Simulation summary

r²SCAN+rVV10 predicts that Tl2Mg(CO3)2 [R-3m] has a ΔHf of -1.70 eV atom⁻¹.
DFT-r2SCAN predicts that Pr2Mn4Co13 intermetallic [R3m] (remark: 4f moments left out) has a site magnetic moment (max.) of 3.40 Bohr magnetons, a spontaneous magnetization of 1.51 T, a magnitude of the spin polarization at the Fermi level of 51 % and an E(lowest non-FM order) − E(FM) of 25 meV per magnetic atom. When Pr2Mn4Co13 (phase not stated) is measured, the saturation moment per atom is 1.26 μB (77 K).